Bi1 Ga1 Mg1 (F-43m) by PET-OMat-S (machine-learned potential) => formation energy -0.05 eV atom⁻¹